DFT results

| crystal | space group | method | remark | formation energy [eV/atom] |
|---|---|---|---|---|
| AuCu₃Sn₄ | #164 | DFT (r2SCAN) | - | -0.04 |
| Cu₂HgPbS₄ | #121 | rev-vdW-DF2 | doubtful: it includes the strain energy of another functional's geometry | -0.28 |
| PbSrSbBr | #160 | MS0 | doubtful: it includes the strain energy of another functional's geometry | -1.13 |
| Hf₃Co₂Ni₃ | #189 | DFT (r2SCAN) | - | -0.32 |
| Au₅GaP | #123 | AM05 | - | 0.07 |
| BaMn₂Sn₂ | #139 | r2SCAN-L | doubtful: it includes the strain energy of another functional's geometry | -0.36 |
| Ag₂ZnSiS₂Se₂ | #5 | WC | doubtful: it includes the strain energy of another functional's geometry | -0.39 |
| Cr₃Au₇ | #12 | DFT-PBEsol | not the ground state | 0.16 |
| In3Ga2Sb4As | I-4m2 | r2SCAN+D4 | doubtful: it includes the strain energy of another functional's geometry | -0.23 |
| IrNi₃Cu₆Al₂ | #156 | BEEF-vdW | - | -0.12 |
| LiAgScAlS₄ | #82 | DFT (r2SCAN) | - | -1.40 |
| Hf3Si | Cmcm | hybrid DFT (HSE06) | doubtful: it includes the strain energy of another functional's geometry | -0.28 |